DFT results

Compound & Space group & Case & Functional & Result \\
\hline
Sb2 Se3 & - & atomically thin sheet, biaxial strain ε$_{∥}$ = +2% & PET-MAD-S 1.6 (machine-learned potential) & E$_{strain}$ 2.971 meV/atom; mean in-plane stress (σ$_{xx}$ + σ$_{yy}$)/2 (negative in compression) 0.585 N/m \\
Cd1 O6 Si2 Zn1 & R3, #146 & - & MACE-MPA-0 (machine-learned potential) & wavenumber of the lowest-lying optical phonon at the Brillouin zone centre (negative if imaginary) 82.88 cm-1 \\